{"formula": "C in a subsurface interstitial site below the Si-terminated (011) face of RhSi in the MnP structure", "case": "axis convention b < a < c, θ(C) = 1.3 nm⁻², preferred site between 2.15 and 4.3 Å deep", "xc": "rev-vdW-DF2", "remark": "a whole plane shifted sideways, so it may depend on the slab's size", "C vibrational frequency (lowest of three modes, frozen lattice) [cm-1]": 384, "intermediate frequency among the three frozen-host vibrational modes of the carbon atom [cm-1]": 477, "vibrational wavenumber of C in the frozen host (highest of its three modes) [cm-1]": 778}